gaseous SiCl4, name: silicon tetrachloride / binary-encounter-Bethe (BEB) theory on Hartree-Fock orbitals with an ωB97M-V threshold / maximum total EI cross section 14.3 Å²